Calculated properties

According to DFT-PBEsol, HfMn3Fe3Ge6 (space group P2) (-1% uniaxial strain along [100]) has an average volume per atom of 13.2 Å^3/atom.